Simulation summary

Crystal; Symmetry; System; Method; Result
K3 Na1 Sn2 Zn2; Pm; Sn-119 Mossbauer data; r2SCAN; mean isomer shift against CaSnO3 or SnO2 1.99 mm/s
C₁₂H₁₁Cl₂HgNOS; P1̄; -; r2SCAN+rVV10; mean Bader basin volume (Cl) 31.5 Å³